compound, symmetry, case, theory, remark, γ_surf [J/m²], experimental value
ThRu2Ge2, I4/mmm, "(100) surface, 6.4 Å film", CHGNet 0.3.0 (machine-learned potential), -, 0.99, -
rutile TiO2, P42/mnm, "(001) surface, 5.8 Å film", MACE-MPA-0 (machine-learned potential), -, 0.85, "TiO2 (rutile, P42/mnm): mean surface energy = 2.2 J/m² (anhydrous surface)"
CdZnO2, #8, "(010) facet, d_slab = 5.1 Å", DFT (r2SCAN), -, 1.00, -
delafossite PtCoO2, -, "(11-20) facet, d_slab = 4.2 Å", DFT (LDA), doubtful: it includes the strain energy of another functional's geometry, 2.24, -
Co2Cu, #139, "(110) facet, d_slab = 7.2 Å", PET-OMat-S (machine-learned potential), -, 2.20, -
Fe, #225, "(001) facet, d_slab = 3.4 Å", EAM (force field), -, 1.57, Fe (Im-3m): mean surface energy = 1.95 J/m²
ScAlP2, #156, "(11-20) facet, d_slab = 4.0 Å", DFT-PBEsol, -, 0.77, -
GaAlPSb, P3m1, "(11-20) surface, 4.1 Å film", PBEsol+D3(BJ), doubtful: it includes the strain energy of another functional's geometry, 0.71, -